Within HSE06, tetragonal CrNi4 [I4/m] is found to have a formation energy of 0.45 eV atom⁻¹.
monoclinic AlAs3N3Sb [Cm] was studied in PBEsol, where its formation energy equals 0.22 eV atom⁻¹.